Calculations on Ba2In2Sb2P (P-1) with r²SCAN+rVV10 yield a ρλ product along the least favorable axis of 286 ×10⁻¹⁶ Ω m². With DFT-r2SCAN, we obtain for Mg4Pd2Cu (R-3m) a ρλ product along the least favorable axis of 11.7 ×10⁻¹⁶ Ω m². With DFT-r2SCAN, we obtain for CaLaMg2 (P4/mmm) a ρλ product along the least favorable axis of 46.5 ×10⁻¹⁶ Ω m². With DFT-r2SCAN, we obtain for Nb2PtZn3 (P6_3/mmc) a ρλ product along the least favorable axis of 20.0 ×10⁻¹⁶ Ω m².